Computed values

At the optB86b-vdW level, a neutral Si vacancy (4-fold site) in GeSi5N8 (space group R-3m) (28-atom cell, from the pure elements) (remark: doubtful: it includes the strain energy of another functional's geometry) shows an E<sub>form</sub> of 10.2 eV. According to optB88-vdW, a neutral Nb vacancy in NbWS<sub>3</sub>Se (space group #156) (24-atom cell, from the pure elements) (remark: doubtful: it includes the strain energy of another functional's geometry) has an E<sub>form</sub> of 5.4 eV. According to GGA-PBEsol, a neutral Y-on-Mg antisite (site 1 of 2) in C14 Mg2Y (space group P63/mmc) (36-atom cell, Y-rich) has an E<sub>form</sub> of 0.3 eV. At the DFT-LDA level, a neutral C vacancy in calcium cyanamide (CaCN<sub>2</sub>) (space group #166) (52-atom cell, from the pure elements) shows an E<sub>form</sub> of 3.3 eV. According to DFT-LDA, a neutral O vacancy (next to 3 Cu and 1 Zn) in CuZnO<sub>2</sub> (space group #156) (36-atom cell, from the pure elements) has an E<sub>form</sub> of 2.4 eV. At the PET-OMAD-S (machine-learned potential) level, neutral antisite As on the Ga sublattice (site 1 of 2) in Ga<sub>2</sub>Al<sub>4</sub>PAs<sub>5</sub> (space group #156) (36-atom cell, from the pure elements) shows an E<sub>form</sub> of 1.9 eV. According to GGA-PBE, the neutral N self-interstitial in TaNb<sub>2</sub>N<sub>3</sub> (space group #187) (24-atom cell, from the pure elements) (remark: doubtful: it includes the strain energy of another functional's geometry) has an E<sub>form</sub> of 5.4 eV. At the DFT-LDA level, neutral antisite Sb on the Al sublattice (next to 2 P and 2 Sb) in Al<sub>4</sub>P<sub>3</sub>Sb (space group #38) (32-atom cell, from the pure elements) (remark: doubtful: it includes the strain energy of another functional's geometry) shows an E<sub>form</sub> of 2.4 eV. According to GGA-PBE, a neutral Li vacancy in LiSrTiH<sub>6</sub> (space group #216) (36-atom cell, from the pure elements) (remark: doubtful: it includes the strain energy of another functional's geometry) has an E<sub>form</sub> of 2.0 eV. At the LAK level, neutral antisite Mo on the Ga sublattice in A15 Mo<sub>3</sub>Ga (32-atom cell, Ga-rich) (remark: doubtful: it includes the strain energy of another functional's geometry) shows an E<sub>form</sub> of 2.0 eV. At the PET-OMAD-S (machine-learned potential) level, a neutral Cd vacancy in CdSiH<sub>6</sub> (space group #148) (32-atom cell, from the pure elements) (remark: doubtful: it relaxed to a cell whose proportions differ from the given one's by over 8%) shows an E<sub>form</sub> of 1.9 eV. At the MACE-MPA-0 (machine-learned potential) level, a neutral N vacancy (site 3 of 4) in GeSi<sub>2</sub>N<sub>4</sub> (space group #9) (28-atom cell, from the pure elements) shows an E<sub>form</sub> of 4.3 eV. At the PET-OMAD-S (machine-learned potential) level, a neutral Ge vacancy (site 2 of 3) in Ge<sub>7</sub>Si (space group #146) (32-atom cell, Si-rich) shows an E<sub>form</sub> of 1.2 eV. According to PBEsol+D3, a neutral O interstitial in alpha-AgGaO2 (space group R-3m) (28-atom cell, from the pure elements) (remark: doubtful: it includes the strain energy of another functional's geometry) has an E<sub>form</sub> of 1.9 eV. According to RPBE, a neutral Cd vacancy in MgCdHgZnTe<sub>4</sub> (space group #82) (32-atom cell, from the pure elements) (remark: doubtful: it includes the strain energy of another functional's geometry) has an E<sub>form</sub> of 1.6 eV. At the GGA-PBEsol level, a neutral W vacancy in WMoC (space group #18) (24-atom cell, from the pure elements) shows an E<sub>form</sub> of 2.6 eV. According to PET-OMat-S (machine-learned potential), a neutral Pd-on-As antisite in Pd5InAs (space group P4/mmm) (28-atom cell, from the pure elements) has an E<sub>form</sub> of 2.8 eV. According to PET-OMat-S (machine-learned potential), neutral Li in an interstitial position in CdHgSSe (space group #156) (36-atom cell, from the pure elements) has an E<sub>form</sub> of -1.2 eV. At the PET-OMat-S (machine-learned potential) level, neutral antisite As on the Fe sublattice in Sr-122 (SrFe<sub>2</sub>As<sub>2</sub>) (space group #139) (25-atom cell, from the pure elements) shows an E<sub>form</sub> of 1.9 eV. According to GGA-PBEsol, a neutral Hf vacancy in a sheet of HfZrSe4 (36-atom cell, from the pure elements) has an E<sub>form</sub> of 7.3 eV. At the GGA-PBE level, neutral antisite Si on the Ti sublattice in TiSiC<sub>2</sub> (space group #160) (28-atom cell, from the pure elements) shows an E<sub>form</sub> of 0.1 eV. At the GGA-PBEsol level, a neutral B vacancy in SrAl<sub>2</sub>B<sub>2</sub>O<sub>7</sub> (space group #155) (36-atom cell, from the pure elements) shows an E<sub>form</sub> of 11.2 eV. At the MACE-MPA-0 (machine-learned potential) level, neutral antisite Sn on the Au sublattice in half-Heusler YAuSn (24-atom cell, from the pure elements) shows an E<sub>form</sub> of 2.3 eV. According to GGA-PBE, a neutral Ge vacancy (site 4 of 5) in SiGe<sub>5</sub>N<sub>8</sub> (space group #6) (28-atom cell, from the pure elements) (remark: doubtful: it includes the strain energy of another functional's geometry) has an E<sub>form</sub> of 8.7 eV. At the TPSS level, a neutral Cd vacancy in MgCdGe<sub>2</sub>As<sub>4</sub> (space group #82) (32-atom cell, from the pure elements) (remark: doubtful: it includes the strain energy of another functional's geometry) shows an E<sub>form</sub> of 2.2 eV. At the GGA-PBE level, neutral antisite Ti on the As sublattice in BaTi<sub>2</sub>As<sub>2</sub>O (space group #123) (24-atom cell, from the pure elements) shows an E<sub>form</sub> of 4.6 eV. At the PET-OMat-S (machine-learned potential) level, neutral antisite Fe on the Li sublattice in LiFeP (space group #129) (24-atom cell, from the pure elements) shows an E<sub>form</sub> of 1.4 eV. At the DFT-LDA level, a neutral Ga vacancy (4-fold site) in NaGa<sub>4</sub> (space group #139) (25-atom cell, Ga-rich) (remark: doubtful: it includes the strain energy of another functional's geometry) shows an E<sub>form</sub> of 1.1 eV. At the SevenNet-0 (machine-learned potential) level, a neutral Ni vacancy in RuPd<sub>2</sub>NiGe<sub>2</sub> (space group #115) (24-atom cell, from the pure elements) shows an E<sub>form</sub> of 0.3 eV. According to SevenNet-l3i5 (machine-learned potential), a neutral Si interstitial in ZnSiN2 (space group P3m1) (under -0.75% of biaxial strain in the (0001) plane (on the ordered crystal's own axes), 36-atom cell, from the pure elements) has an E<sub>form</sub> of 3.1 eV. At the PET-OMat-S (machine-learned potential) level, the neutral Sb self-interstitial in Al<sub>4</sub>As<sub>3</sub>Sb (space group #8) (under +1.2% of biaxial strain in the (10-10) plane (on the ordered crystal's own axes), 32-atom cell, from the pure elements) (remark: doubtful) shows an E<sub>form</sub> of 3.4 eV. According to rVV10, a neutral Se vacancy in Mo<sub>2</sub>S<sub>3</sub>Se (space group #156) (24-atom cell, from the pure elements) (remark: doubtful: it includes the strain energy of another functional's geometry) has an E<sub>form</sub> of 2.0 eV.